First-principles data

At the HSE06 level, an O vacancy with extra H near the Ga-terminated GaAs(001)/Al2O3 interface (0.1 Å into the amorphous Al2O3 from interface 1, the upper cation-terminated (001) face of GaAs against Al2O3) (remark: one site in one model; includes a wider rearrangement of the stack; a lower structure may be missing; its depth differs with its charge; not checked against measurements) shows a defect passivation energy with a reservoir of H2 molecules and a mid-gap Fermi level in GaAs (negative for an exothermic reaction) of 0.25 eV.

At the HISS level, an O dangling bond (backed by three Hf) with added H near the interface of amorphous HfO2 on monolayer WS2 (within non-crystalline HfO2, 1.9 Å from interface no. 1) (remark: one site in one model; a lower structure may be missing; not checked against measurements) shows a passivation reaction energy (negative = exothermic) with H2 molecules as the reservoir, EF at mid-gap of monolayer WS2 of -1.33 eV.

At the HSE06 level, S_C + H near the SiO2/4H-SiC interface on the (11-20) face (interface 1, 2.2 Å inside the 4H-SiC) (remark: one site in one model; not checked against measurements) shows an energy change on passivation with the atomic chemical potential set by H2 molecules and the Fermi level at the center of the 4H-SiC bandgap (negative if energy is released) of -0.45 eV.

According to HISS, C on N's site with added H near the interface of Si3N4 on the polar faces of GaN (3.9 Å into the GaN from interface 1, the Ga face, (0001), of GaN against Si3N4) (remark: one site in one model; not checked against measurements) has a defect passivation energy with a reservoir of H2 molecules and a mid-gap Fermi level in GaN (negative for an exothermic reaction) of -0.38 eV.

According to HSE06, Si on Ga's site with added H near the interface of pseudomorphic Al0.25Ga0.75N on GaN(0001) (3.6 Å into the GaN from interface 1, the Ga face, (0001), of GaN against Al0.25Ga0.75N) (remark: one site in one model; the passivant doesn't stay bonded at the defect; not checked against measurements) has a defect passivation energy with a reservoir of H2 molecules and a mid-gap Fermi level in GaN (negative for an exothermic reaction) of 1.21 eV.

At the r²SCAN level, N on Si's site with added H near the interface of SiO2 on Si(001) (model 3) (3.9 Å into the Si from interface 1) (remark: one site in one model; not checked against measurements) shows a ΔE_pass (molecular H2 reference, EF at Si midgap, negative if exothermic) of -0.93 eV.

According to HSE06, P on Ge's site with added H near the interface of GeO2 on Ge(001) (3.6 Å into the Ge from interface 1) (remark: one site in one model; not checked against measurements) has a ΔE_pass (molecular H2 reference, EF at Ge midgap, negative if exothermic) of 0.61 eV.

At the HISS level, P replacing one Si atom near the interface of the HfO2/Si(001) stack after H addition (0.4 Å deep in Si, interface 1, top HfO2/Si(001) interface) (remark: one site in one model; includes a wider rearrangement of the stack; not checked against measurements) shows a ΔE_pass (molecular H2 reference, EF at Si midgap, negative if exothermic) of 0.60 eV.